clean (111) surface of copper, surface Cu atom (bonded to 9 Cu, and to P of the adsorbate; 0.1 Å above the adsorbate-free surface's top heavy atom) beside intact adsorbed PCl3, coverage 1.14 per nm²
functional: RPBE ΔSCF on r²SCAN+rVV10 geometries
remark: its lab check passed, but had no case like this; at best metastable, as a reacted form is lower
Cu 2p3/2 XPS peak position on a Fermi-referenced binding-energy scale calibrated with one measured line: 933.30 eV
Cu 2p3/2 BE shift from the substrate signal: 0.49 eV